First-principles data

MnGeO3 in R3c / PET-OMat-S (machine-learned potential) (remark: not the ground state) / shear modulus (Hill average): 90.10 GPa / Young's modulus (Hill average): 228.8 GPa / elastic constant C11: 328.9 GPa / elastic constant C12: 138.8 GPa / elastic constant C13: 82.09 GPa / elastic constant C33: 253.4 GPa
ordered In0.5Ga0.5S in P6_3mc / PBE+D3(BJ) / lowest optical phonon at the zone centre (negative if imaginary): 21.33 cm⁻¹